Calculated properties

Calculations on the rutile modification of TiO$_{2}$ ((111) film of C2/c symmetry, in-plane lattice interpolated 50% of the way from unstrained to MoO$_{2}$, rutile prototype axes a ≤ b) with PBEsol (remark: the same calculation in PBEsol on the r2SCAN+rVV10 structure missed its lab check) yield an ion-clamped dielectric constant in the a direction of 6.80, a high-frequency dielectric constant along b of 6.80 and an optical permittivity ε$_{∞}$ along c of 8.52.
Calculations on TiO$_{2}$ in the rutile structure with Zr occupying 1 of the Ti sites in 8 formula units ((110) film at -2% biaxial strain, space group Imm2, the ideal rutile cell's axes a ≤ b) with PBEsol on r2SCAN+rVV10 geometries (remark: this method missed its lab check; for one orientation of the dopants) yield an ion-clamped dielectric constant in the a direction of 6.87, a high-frequency dielectric constant along b of 6.87 and an optical permittivity ε$_{∞}$ along c of 8.12.